crystal, space group, functional, remark, heat of formation [eV/atom]
rhombohedral HfFe2PbO6, R32, DFT (PBEsol), -, -1.74
tetragonal PbAg2GeSe4, I-4, PET-OMat-S (machine-learned potential), -, -0.24
tetragonal MnCo2Fe3, P4/mmm, PET-OMat-S (machine-learned potential), -, 0.00
trigonal Ta3WN4, P-3m1, SCAN, doubtful: it includes the strain energy of another functional's geometry, -0.92
monoclinic Ni3TiGeSi3, Pm, DFT (PBE), -, -0.35
triclinic ordered Hf0.25Zr0.75O2, P1, MACE-MPA-0+D3(BJ) (machine-learned potential), -, -3.64
rhombohedral ordered GaP0.6As0.4, R3m, DFT (PBE), -, -0.38
PbGeBr2I2, R-3m, DFT (LDA), -, -1.11
trigonal InGe2SbTe5, P3m1, rev-vdW-DF2, -, -0.14
cubic ReWSr2O6, Fm-3m, DFT (PBEsol), -, -2.31
orthorhombic SnHg2BaSe4, I222, PET-OMat-S (machine-learned potential), -, -0.69
GeSiO4, C2, DFT (PBEsol), doubtful, -2.27